First-principles data

[PBEsol + transition-state theory with r2SCAN vibrations] Hf1 Si1 [Pnma], Hf-rich by 0.2 at.% (remark: the same calculation in r2SCAN missed its lab check on diffusion in compounds; a lower path may exist): activation energy for net-transport (not tracer) diffusion of Hf along the b axis at 300 °C = 1.89 eV, log10 of the mass-transport (non-tracer) diffusion coefficient of Hf along the b axis in cm²/s at 100 °C = -30.9, log10 of the mass-transport (non-tracer) diffusion coefficient of Hf along the b axis in cm²/s at 300 °C = -22.0, log10 of the mass-transport (non-tracer) diffusion coefficient of Hf along the b axis in cm²/s at 400 °C = -19.5
[r2SCAN + transition-state theory with r2SCAN vibrations] HfSi2 [Cmcm], 0.2 at.% excess Si (remark: this method missed its lab check on diffusion in compounds; a lower path may exist): local Arrhenius slope −k_B ∂ln D/∂(1/T) at 300 °C for net-transport, non-tracer D of Hf along c = 3.56 eV, log10 of the mass-transport (non-tracer) diffusion coefficient of Hf along the c axis in cm²/s at 100 °C = -49.9, log10 of the mass-transport (non-tracer) diffusion coefficient of Hf along the c axis in cm²/s at 300 °C = -33.1, log10 of the mass-transport (non-tracer) diffusion coefficient of Hf along the c axis in cm²/s at 400 °C = -28.4, pre-exponential factor of the net-transport (non-tracer) diffusion coefficient of Hf along the c axis = 0.02 cm²/s, c-axis diffusion activation volume of Hf for net transport, not tracer diffusion = 1.12 atomic volumes
[r2SCAN + transition-state theory with r2SCAN vibrations] Al1 Hf1 [Cmcm], at stoichiometry (remark: this method missed its lab check on diffusion in compounds; a lower path may exist): activation energy for net-transport (not tracer) diffusion of Hf along the b axis at 300 °C = 5.26 eV, log10 of the mass-transport (non-tracer) diffusion coefficient of Hf along the b axis in cm²/s at 100 °C = -71.0, log10 of the mass-transport (non-tracer) diffusion coefficient of Hf along the b axis in cm²/s at 300 °C = -46.2, log10 of the mass-transport (non-tracer) diffusion coefficient of Hf along the b axis in cm²/s at 400 °C = -39.3, pre-exponential factor of the net-transport (non-tracer) diffusion coefficient of Hf along the b axis = 1 cm²/s, activation volume for net-transport (non-tracer) diffusion of Hf along the b axis = 0.94 atomic volumes